Computed values

| crystal | symmetry | case | method | remark | E<sub>f</sub> (bulk Si reference) [eV] |
|---|---|---|---|---|---|
| titanium silicon carbide (Ti<sub>3</sub>SiC<sub>2</sub>) | P6<sub>3</sub>/mmc | neutral V<sub>Si</sub> defect | PBEsol on r2SCAN geometries | not checked against measurements | 2.48 |